Calculated properties

formula	symmetry	system	method	remark	result
InGaZnO₄ in the amorphous phase	-	O atom (bonded to 1 Ga and 2 Zn; 2.44 Å from the defect) at interstitial H (charge -1; as a hydroxyl; nearest metals Zn at 2.4 Å, Zn at 2.5 Å, Ga at 2.5 Å, Ga at 2.5 Å and In at 2.8 Å)	LAK on r2SCAN geometries	such values missed their lab check; a learned potential made the glass; metals trap two of the electrons, and in HSE06 such forms are almost never as stable as charge +1; the sign means little, as η is near 1	¹⁷O quadrupole coupling constant (C_Q) -4.09 MHz
clean Cu(111)	-	reaction [CHO2]* + Hf(NMe2)4 → NMe2* + [CHO2]Hf(NMe2)3* (Hf(NMe2)4 = tetrakis(dimethylamido)hafnium) at a full inhibitor layer of HCOOH (bound by HCOOH → CHO2* + ½ H2; 6.7 per nm²), 1.48 nm² periodic slab model	rev-vdW-DF2//r2SCAN+rVV10	not checked against measurements; other bonds change too	ΔEr for forming the adsorbed products from the non-interacting reactants -1.47 eV
bare amorphous HfO2	-	reaction aniline → NHPh* + H* (by N-H scission), 1.19 nm² cell	r2SCAN+rVV10	one patch of a glass that a learned potential made	Bader net atomic charge of the reacting O at the saddle point -1.33 e; Bader net atomic charge of the reacting Hf at the saddle point 2.68 e; Bader net atomic charge of the reacting N at the saddle point -1.25 e; Bader net atomic charge of the reacting H at the saddle point 0.59 e
amorphous Si₃N₄ with surface densities of 4.3 NH₂ and 4.3 NH per nm²	-	reaction WF6 → WF5* + F* at a full inhibitor layer of acetylacetone (enol) (bound by Hacac + NH2* → C5H7O2* + NH3; 3.4 per nm²), less one molecule per cell,, 1.16 nm² periodic slab model	HSE06-D3(BJ)//r2SCAN+rVV10	not checked against measurements; an unconfirmed saddle; its edge-sharing tetrahedra may be unusually reactive; one patch of a glass that a learned potential made; the slab has a lower form	TS energy relative to separated reactants 1.29 eV; activation barrier from the adsorbed state 1.71 eV; ΔE‡ shift of the TS level by the inhibitor (inhibited − uninhibited, best site on each) 1.78 eV
appearance of Br⁺ from gaseous CdBr₂ under electron impact (co-products: CdBr + 2 e⁻)	-	-	B2GP-PLYP-D3(BJ)//ωB97X-D3(BJ)	not checked against measurements	minimum energy thermochemically required for the reaction at 0 K 15.03 eV
alpha-quartz O₂Si	-	Be substitutional on Si (BeSi), total spin moment of 1 μB in the +1 charge state and 0 μB in the 0 charge state	DD-r2SCAN	the same atoms are lower as another defect; the spin is unsure; such values missed their lab check	vertical luminescence energy for conduction-band electron capture, initial defect charge +1 6.49 eV; E_opt (vertical), electron photoionization to the conduction band from charge 0 9.86 eV; vertical emission energy for recombination of a valence band hole with the defect in charge state 0 0.72 eV; vertical hole photoionization energy of the defect in charge state +1 4.09 eV
gas-phase ion-pair formation e⁻ + MgH(NHMe) → MgH⁻ + NHMe⁺ (rearranged) + e⁻	-	-	B2GP-PLYP-D3(BJ)//ωB97X-D3(BJ)	not checked against measurements	minimum energy thermochemically required for the reaction at 0 K 8.44 eV
clean Ru(0001)	-	reaction SiMe3(NHSiMe3) → Si2C5H16N* + CH3* (SiMe3(NHSiMe3) = hexamethyldisilazane), 1.01 nm² periodic slab model	r2SCAN+rVV10	not checked against measurements	E(adsorbed products) − E(separated reactants), with the surface annealed -2.57 eV
H interstitial near the interface of pseudomorphic Al₀.₂₅Ga₀.₇₅N with GaN(0001)	-	0.1 Å into the Al0.25Ga0.75N from interface 2, the N face, (000-1), of GaN against Al0.25Ga0.75N, bonded to 1 Ga + 1 N at charge +1, bonded to 1 Al + 2 Ga at charge -1	HSE06 hybrid DFT	one site in one model; its depth differs with its charge; this method missed its lab check	effective correlation energy U_eff at charge state 0 -1.71 eV
reaction of adsorbed N₂H₄ with adsorbed O to give adsorbed NH₂NH and adsorbed OH on Mo(110) pre-covered with 6.2 O atoms per nm²	-	periodic surface cell of 1.12 square nanometres	harmonic transition-state theory on optB88-vdW//rev-vdW-DF2	the same calculation in rev-vdW-DF2 missed its lab check on clean surfaces' barriers	log10 of the forward rate constant in site⁻¹ s⁻¹ at 200 °C and unit coverages 5.3; log10 of the forward rate constant in site⁻¹ s⁻¹ at 300 °C and unit coverages 6.6; log10 of the forward rate constant in site⁻¹ s⁻¹ at 400 °C and unit coverages 7.5; base-10 logarithm of the per-site reverse rate constant in s⁻¹ at 300 °C and unit coverages 2.0
electron-impact fragmentation of ZnFI gas into the cation ZnI⁺ and the atomic anion F⁻	-	-	r2SCAN-D4//ωB97X-D3(BJ)	not checked against measurements	minimum energy thermochemically required for the reaction at 0 K 10.26 eV
the gas-phase dissociation Ru(CNMe)⁻ → Ru + CNMe⁻ (as loosely held pieces)	-	CNMe: methyl isocyanide	ωB97M-V//ωB97X-D3(BJ)	not checked against measurements; unsure, as CCSD(T) disagrees; an atom's spin-orbit lowering may be too small	energy of dissociation at 0 K 2.62 eV
otherwise H-covered Si(001)-2×1, strained by +1.5% in its plane	-	reaction Cl* + H* → HCl(g) (recombinative desorption) at neighbouring atoms of two dimers in one row (Si-Cl and Si-H), 2.44 nm² cell	r2SCAN+rVV10	-	d(Cl–H) at the TS (bond formed) 1.35 Å; transition-state interatomic distance of the Si–H bond broken in the reaction 2.19 Å; transition-state interatomic distance of the Si–Cl bond broken in the reaction 3.35 Å; lower bound on the size of the imaginary frequency along the reaction coordinate at the TS 128 1/cm
supported Cu_3 cluster on bare InP(110)	-	lowest-energy structure found, unreacted with the surface	DFT (PBEsol)	the same calculation in r2SCAN+rVV10 missed its lab check; an atom lies within the surface; may include a change of the surface itself; includes the cost of raising sunken adatoms to the surface; rests on an intact structure that is metastable against reacting with the surface; the flat form isn't level	binding energy per atom relative to isolated adatoms (positive = bound) 0.37 eV; detachment energy of one atom to an isolated adatom 0.33 eV
CaCdSn	P6̄2m	r2SCAN-relaxed structure	LAK + Boltzmann transport with a constant mean free path	the same calculation in r2SCAN missed its lab check; its Fermi surface is small, so slight doping could change this greatly; the mean Hall coefficient's sign depends on the scattering that is assumed	ordinary Hall effect (OHE) coefficient in a weak a-axis magnetic field at 295 K (negative for electrons) -23.0 ×10⁻¹⁰ m³/C; initial slope dρ_H/dB of the ordinary Hall resistivity at 295 K for B ∥ c (negative if electron-like) -197 ×10⁻¹⁰ m³/C; orientationally averaged weak-field ordinary Hall coefficient at 295 K -80.9 ×10⁻¹⁰ m³/C
the gas-phase dissociation ZrI⁻ → Zr + I⁻	-	-	ωB97M-V//ωB97X-D3(BJ)	not checked against measurements; an atom's spin-orbit lowering may be too small	energy of dissociation at 0 K 1.45 eV
gas-phase reaction SeH(SH) → SeH + SH	-	-	PBE0-D3(BJ)	-	d_reactant(Se-S), leaving ligand 2.190 Å; sum of Wiberg-Mayer bond orders to the leaving ligand 1.03; relaxed force constant of the cleaved bond, before cleavage 236 N/m; QTAIM charge of the leaving ligand in the reactant -0.12 e; non-ZPE-corrected dissociation energy to fragments in their unrelaxed geometries 260 kJ/mol
AsH₃ adsorbate on the clean (111) surface of rhodium	-	molecular adsorption, coverage 1.01 nm⁻²	rev-vdW-DF2	at best metastable, as a reacted form is lower in r2SCAN+rVV10	shortest bond length between an As atom of the adsorbate and an Rh atom of the surface 2.37 Å
Pt₂Si	I4/mmm	Si randomly substituted for Pt, Pt-site fraction 9%, overall site fraction 6.1/100	DFT (PBEsol)	even the perfect host changes shape in PBEsol, so it may not keep this structure; many defects may have changed form on relaxing; a cell changed shape, which a film might not allow	atomic RMSD from ideal lattice sites 0.17 Å; largest principal strain against the perfect crystal at equal volume (in any cell, uncertain by up to 2 points) 4.6 %
hydroxylated m-ZrO₂(1̄11) with 4.5 bridging OH/nm²	-	reaction C4H12NOSi* + H2 → C4H13NOSi + H* at a full inhibitor layer of bis(dimethylamino)dimethylsilane (bound by SiMe2(NMe2)2 + H* → SiC4H12N* + C2H7N; 2.3 per nm²), cell footprint 1.33 nm², gas pressure set to 10 Pa	transition-state theory on ωB97M-V//r2SCAN+rVV10	r2SCAN+rVV10 missed its lab check on layers' densities and losses; a higher saddle may lie on the way; other bonds change too; with estimated vibrations	log10(r_net / s⁻¹) per site at 150 °C, competing reactions neglected -24.5; log10(r_net / s⁻¹) per site at 250 °C, competing reactions neglected -18.1; log10(r_net / s⁻¹) per site at 350 °C, competing reactions neglected -13.7; log10(r_net / s⁻¹) per site at 450 °C, competing reactions neglected -10.8
4-atom Sn cluster on the hydroxylated α-Al₂O₃(0001) surface (bridging OH density 15.3 nm⁻²)	-	adsorption only, no surface reaction	r2SCAN+rVV10	this method missed its lab check; may include a change of the surface itself; the flat form isn't level	energy of the heaped or upright form less the flat-lying form -0.09 eV
formation of [Cu(C₂O₄)(OH)]²⁻(aq) and H⁺(aq) from [Cu(C₂O₄)(H₂O)]⁻(aq)	-	ligand, in any protonation state: oxalate	ωB97M-V/SMD//B3LYP-D4 with 12 explicit outer waters plus a DLPNO-CCSD(T) correction found without them	the same calculation in ωB97M-V/SMD missed its lab check; the method's mean absolute error on like measurements is 1.9 log units	ionisation constant pKa at 25 °C 8.7
reaction [Sr(H₂O)₉]²⁺ + HPO₄²⁻ ⇌ [Sr(HPO₄)(H₂O)₇] + 2 H₂O in aqueous solution	-	ligand, in any protonation state: phosphate	ωB97M-V/SMD//B3LYP-D4 with 12 explicit outer waters	this method missed its lab check; the method's mean absolute error on like measurements is 1.8 log units	log10 K_assoc at T = 25 °C -1.2; standard free energy of reaction (ΔG°_r, 25 °C) 6.7 kJ/mol